V3Mo2Cr2 (space group C2/m) by r2SCAN meta-GGA -> mean net atomic charge of V from Bader analysis 0.53 e, mean net atomic charge of Mo from Bader analysis -0.70 e, mean net atomic charge of Cr from Bader analysis -0.10 e
C13H14O3S (space group P-1) by r2SCAN+rVV10 -> electron density-of-states effective mass 4.3 m_0, effective density of states in the conduction band at 300 K 2.3e+20 per cm³, energy separation to the next conduction band 0.26 eV, hole mass 24 m_0, effective hole mass for density of states calculations 15 m_0, valence band effective density of states Nv at 300 K 1.4e+21 per cm³
VMnGa5 (space group Cmmm) by r2SCAN meta-GGA -> mean net atomic charge of V from Bader analysis 0.74 e, mean net atomic charge of Mn from Bader analysis 0.32 e, mean net atomic charge of Ga from Bader analysis -0.21 e
Zr5Sb4 (space group P63/mcm) by r2SCAN meta-GGA -> interband ε2 at 3 eV 14, interband ε2 at 5 eV 12
AuHgTlTe2 (space group P2/c) by r2SCAN+rVV10 -> density of states at the Fermi level 0.026 per eV per atom
2H-chromium disulfide (space group P63/mmc) by r2SCAN+rVV10 -> per-atom electron population of the occupied Cr(3d) states 5.0, occupied Cr 3d band center relative to the valence band maximum -2.36 eV, per-atom electron population of the occupied S(3p) states 4.3, occupied S 3p band center relative to the valence band maximum -3.12 eV
Cu4Sc (space group I4/m) by r2SCAN meta-GGA -> Cu–Cu nearest-neighbor distance 2.51 Å, nearest-neighbour bond length d(Sc–Cu) 2.68 Å
VAl2ZnO6 (space group C2/c) by r2SCAN+U -> heat of formation -2.72 eV per atom
GaFeMn (space group Pnma) by r2SCAN meta-GGA -> spontaneous magnetization 1.69 T, spin polarisation at the Fermi level -27 %
C14H14N12O6Zn (space group P-1) by r2SCAN+rVV10 -> ⟨V_Bader⟩(Zn) 9.0 Å3, ⟨V_Bader⟩(C) 8.1 Å3, ⟨V_Bader⟩(O) 16.4 Å3, ⟨V_Bader⟩(N) 13.1 Å3, ⟨V_Bader⟩(H) 4.5 Å3
Ga3RuTm (space group Pm-3m) by r2SCAN meta-GGA -> orbital-resolved DOS at EF for Tm 5d (eV⁻¹ per Tm atom) 0.30, orbital-resolved DOS at EF for Ru 4d (eV⁻¹ per Ru atom) 0.55, orbital-resolved DOS at EF for Ga 4s (eV⁻¹ per Ga atom) 0.034, orbital-resolved DOS at EF for Ga 4p (eV⁻¹ per Ga atom) 0.17
LiVSi2O6 (space group C2/c) by r2SCAN+U -> per-atom electron population of the occupied V(3d) states 3.1, occupied V 3d band center relative to the valence band maximum -2.14 eV, per-atom electron population of the occupied Si(3p) states 0.9, occupied Si 3p band center relative to the valence band maximum -6.25 eV, per-atom electron population of the occupied O(2p) states 5.2, occupied O 2p band center relative to the valence band maximum -4.45 eV